According to r2SCAN, wurtzite GaN with Ti on 12.5% of the cation sites and compensating vacancies on 4.17% of the cation sites (stress-free, one quasi-random Ga40Ti6N48 cell, lowest unconstrained path found for polarization reversal in 48 formula units) (remark: not checked against measurements) has a ferroelectric switching barrier of 102.0 meV per formula unit. According to PBEsol, wurtzite GaN with Lu on 8.33% of the cation sites ((0001) film at -1% biaxial strain, one quasi-random Ga44Lu4N48 cell, uniform polarization reversal through the layered hexagonal structure) (remark: not checked against measurements) has a ferroelectric switching barrier of 538.4 meV per formula unit, an E_reversed − E_initial (dopants fixed in place) of 0.0 meV per formula unit and a ½ΔP on switching, c-axis component of 132.8 μC cm⁻². At the HSE06 on r²SCAN+rVV10 geometries level, Hf0.5Zr0.5O2 (polar orthorhombic Pca2₁) doped with Fe on 6.25% of the cation sublattice and charge-balanced by vacancies on 1.56% of O sites (fully relaxed, one Hf15Zr15Fe2O63 SQS, uniform switching through the tetragonal P4_2/nmc structure) (remark: not checked against measurements; the tetragonal structure is distorted) shows a ferroelectric switching barrier of 43.9 meV per formula unit. At the HSE06 on r²SCAN+rVV10 geometries level, polar orthorhombic (Pca21) ZrO2 with Cd on 6.25% of the cation sites and compensating vacancies on 3.12% of the O sites (stress-free, one quasi-random Zr30Cd2O62 cell, uniform polarization reversal through the tetragonal structure) (remark: not checked against measurements) shows a ferroelectric switching barrier of 30.3 meV per formula unit.